Within r2SCAN+D3(BJ), monoclinic CsCuAs [C2/m, No. 12] (-1.5% biaxial strain parallel to (100)) is found to have a density of electronic states g(E) within roughly 0.2 eV on either side of the Fermi level of 0.607 states/eV per atom.
Within r2SCAN+SOC, orthorhombic ScZr2Au3Al3 [Amm2, No. 38] (at the lattice parameters of ScZr2Cu3Al3) is found to have a density of electronic states g(E) within roughly 0.2 eV on either side of the Fermi level of 0.336 states/eV per atom.
Within optB86b-vdW, V7Fe [I4/mmm] is found to have a density of electronic states g(E) within roughly 0.2 eV on either side of the Fermi level of 1.121 states/eV per atom.
rhombohedral LaCuAl4Ge2 [R-3m, No. 166] was studied in BEEF-vdW, where its density of electronic states g(E) within roughly 0.2 eV on either side of the Fermi level equals 0.206 states/eV per atom.
rhombohedral InLaS2 [R-3m, No. 166] was studied in AM05, where its density of electronic states g(E) within roughly 0.2 eV on either side of the Fermi level equals 0.451 states/eV per atom and its average electron speed at the Fermi level equals 5.198 10⁵ m/s.
Pd4AgGa [Cmmm] was studied in optB88-vdW, where its density of electronic states g(E) within roughly 0.2 eV on either side of the Fermi level equals 0.360 states/eV per atom.
orthorhombic Mo3PtB4 [Pmmm, No. 47] (+0.5% strain applied along the [100] axis) was studied in r²SCAN, where its density of electronic states g(E) within roughly 0.2 eV on either side of the Fermi level equals 0.458 states/eV per atom, its strain energy per atom equals 0.197 meV atom⁻¹ and its uniaxial normal stress (compression negative) equals 1.447 GPa.
tetragonal Nb2MoPt [P4/mmm, No. 123] was studied in HSE06, where its density of electronic states g(E) within roughly 0.2 eV on either side of the Fermi level equals 0.690 states/eV per atom and its average electron speed at the Fermi level equals 4.731 10⁵ m/s.
Au4Ga3Sb [I4/mmm] (on the lattice of Au4Sn3Sb) was studied in PBEsol, where its density of electronic states g(E) within roughly 0.2 eV on either side of the Fermi level equals 0.426 states/eV per atom.
HfTaSnTe6 [P3m1] (+1% uniaxial strain along [11-20]) was studied in r2SCAN+D3(BJ), where its density of electronic states g(E) within roughly 0.2 eV on either side of the Fermi level equals 0.420 states/eV per atom, its strain energy per atom equals 0.634 meV atom⁻¹ and its uniaxial normal stress (compression negative) equals 0.649 GPa.
tetragonal Zr2O [P42/mnm, No. 136] was studied in HSE06, where its density of electronic states g(E) within roughly 0.2 eV on either side of the Fermi level equals 0.362 states/eV per atom.
orthorhombic Au2InSn [Pmmn, No. 59] (Pmmn before relaxation) was studied in optB88-vdW, where its density of electronic states g(E) within roughly 0.2 eV on either side of the Fermi level equals 0.323 states/eV per atom.
monoclinic TaPtS4 [P2/m, No. 10] was studied in LDA, where its density of electronic states g(E) within roughly 0.2 eV on either side of the Fermi level equals 0.550 states/eV per atom.
cubic CoCuP [F-43m, No. 216] (at the lattice parameters of CoCuAs) was studied in r²SCAN, where its density of electronic states g(E) within roughly 0.2 eV on either side of the Fermi level equals 0.432 states/eV per atom, its average electron speed at the Fermi level equals 6.121 10⁵ m/s, its spin polarization near EF equals 5.29 %, its Hill shear modulus equals 58.57 GPa, its isotropic Young's modulus in the Voigt–Reuss–Hill (VRH) scheme equals 149.8 GPa and its elastic stiffness coefficient c11 equals 183.1 GPa.
tetragonal SrMnGa [P4/nmm, No. 129] was studied in PBEsol+SOC, where its density of electronic states g(E) within roughly 0.2 eV on either side of the Fermi level equals 0.778 states/eV per atom, its maximum spin magnetic moment on a single atom equals 3.152 Bohr magnetons and its maximum magnitude of the site-projected orbital moment equals 0.019 Bohr magnetons.
Within r2SCAN+SOC, monoclinic Zr2Au4Cd3 [C2/m, No. 12] is found to have a density of electronic states g(E) within roughly 0.2 eV on either side of the Fermi level of 0.408 states/eV per atom.
Within LDA, tetragonal Zn4Cu3 [I4/mmm, No. 139] is found to have a density of electronic states g(E) within roughly 0.2 eV on either side of the Fermi level of 0.224 states/eV per atom.
Within MS1, tetragonal NbMo5Ir2 [P-4m2, No. 115] is found to have a density of electronic states g(E) within roughly 0.2 eV on either side of the Fermi level of 1.080 states/eV per atom.
Within HSE06, NbTa2Fe3 [P4/mmm] is found to have a density of electronic states g(E) within roughly 0.2 eV on either side of the Fermi level of 0.525 states/eV per atom, a spin polarization near EF of 34.53 % and a maximum spin magnetic moment on a single atom of 2.169 Bohr magnetons.
Within mBEEF, rhombohedral Mo3Ru3Ga2 [R3m, No. 160] is found to have a density of electronic states g(E) within roughly 0.2 eV on either side of the Fermi level of 0.293 states/eV per atom.
Within SG4, rhombohedral AuVO2 [R-3m, No. 166] (P = 15 GPa) is found to have a density of electronic states g(E) within roughly 0.2 eV on either side of the Fermi level of 0.625 states/eV per atom and an average electron speed at the Fermi level of 3.220 10⁵ m/s.
Hf3Te2 [I4/mmm] (+1.5% uniaxial strain along [100]) was studied in LDA, where its density of electronic states g(E) within roughly 0.2 eV on either side of the Fermi level equals 0.486 states/eV per atom.
MnNi2 [Cm] was studied in optPBE-vdW, where its density of electronic states g(E) within roughly 0.2 eV on either side of the Fermi level equals 1.056 states/eV per atom and its maximum spin magnetic moment on a single atom equals 3.081 Bohr magnetons.
Within PBEsol, CsCl-type RuSi [Pm-3m] is found to have a density of electronic states g(E) within roughly 0.2 eV on either side of the Fermi level of 0.123 states/eV per atom, a Hill shear modulus of 117.7 GPa, an isotropic Young's modulus in the Voigt–Reuss–Hill (VRH) scheme of 309.3 GPa, a relative total energy (P4/nmm phase taken as zero) of -188.2 meV atom⁻¹, a Poisson's ratio (Voigt–Reuss–Hill average) of 0.313 and a longitudinal wave speed cL in a polycrystal of 7.074 km s⁻¹.
Within WC, cubic SrPbO3 [Pm-3m, No. 221] is found to have a density of electronic states g(E) within roughly 0.2 eV on either side of the Fermi level of 0.227 states/eV per atom.
V6OsCo [Pm-3] was studied in LDA, where its density of electronic states g(E) within roughly 0.2 eV on either side of the Fermi level equals 0.894 states/eV per atom.
B1 LaS was studied in LDA, where its density of electronic states g(E) within roughly 0.2 eV on either side of the Fermi level equals 0.567 states/eV per atom and its average electron speed at the Fermi level equals 6.962 10⁵ m/s.
Hf4NbN4 [I4/m] (at 10 GPa) was studied in PBEsol, where its density of electronic states g(E) within roughly 0.2 eV on either side of the Fermi level equals 0.312 states/eV per atom.
Within PBEsol+SOC, tetragonal NpAu2Ge2 [I4/mmm, No. 139] (+0.75% strain applied along the [100] axis) (remark: not the ground state) is found to have a density of electronic states g(E) within roughly 0.2 eV on either side of the Fermi level of 1.538 states/eV per atom, a maximum spin magnetic moment on a single atom of 3.505 Bohr magnetons and a maximum magnitude of the site-projected orbital moment of 3.844 Bohr magnetons.
Within LDA, Sc6N [P-31m] is found to have a density of electronic states g(E) within roughly 0.2 eV on either side of the Fermi level of 1.716 states/eV per atom.
Within r²SCAN, tetragonal Ru2NiAl2 [I4mm, No. 107] (+1.2% strain applied along the [001] axis) is found to have a density of electronic states g(E) within roughly 0.2 eV on either side of the Fermi level of 0.982 states/eV per atom, a strain energy per atom of 1.004 meV atom⁻¹ and a uniaxial normal stress (compression negative) of 2.103 GPa.
trigonal Ti2MoSe2Te4 [P3m1, No. 156] (at the lattice parameters of W2MoSe2Te4) was studied in rVV10, where its density of electronic states g(E) within roughly 0.2 eV on either side of the Fermi level equals 0.621 states/eV per atom.